{"formula": "amorphous ITO (In:Sn = 82:18)", "xc": "r2SCAN with HSE06's shift", "remark": "a learned potential made the glass", "index of refraction (n) for 633 nm light": 2.130}
{"formula": "amorphous germanium-antimony-selenium (18 at.% Ge, 31 at.% Sb and 51 at.% Se)", "xc": "r²SCAN", "remark": "a learned potential made the glass", "static k value": 21.5}
{"formula": "cobalt-hafnium-boron glass (55 at.% Co, 16 at.% Hf and 29 at.% B)", "xc": "r²SCAN", "remark": "a learned potential made the glass", "mass density ρ_m [g/cm³]": 9.991, "mean coordination number ⟨r⟩": 11.6, "average bond distance [Å]": 2.460, "formation energy [eV atom⁻¹]": -0.203}
{"formula": "cobalt-iron-boron glass (59 at.% Co, 15 at.% Fe and 26 at.% B)", "xc": "r²SCAN", "remark": "a learned potential made the glass", "mass density ρ_m [g/cm³]": 8.006, "mean coordination number ⟨r⟩": 12.1, "average bond distance [Å]": 2.386, "formation energy [eV atom⁻¹]": -0.0142}
{"formula": "amorphous HZO (Hf:Zr = 58:42)", "xc": "r²SCAN", "remark": "a learned potential made the glass", "static k value": 21.7}
{"formula": "amorphous germanium-arsenic-tellurium (11 at.% Ge, 30 at.% As and 59 at.% Te)", "xc": "r²SCAN", "remark": "a learned potential made the glass", "static k value": 21.6}
{"formula": "amorphous ZTO (Sn:Zn = 80:20)", "xc": "r2SCAN+rVV10", "remark": "a learned potential made the glass", "mass density ρ_m [g/cm³]": 6.489, "E-modulus [GPa]": 120, "⟨CN_cation⟩": 5.61, "average bond distance [Å]": 2.058, "formation energy [eV atom⁻¹]": -1.72}
{"formula": "amorphous Ti60Ta40 oxide", "xc": "r²SCAN", "remark": "a learned potential made the glass", "static k value": 23.5}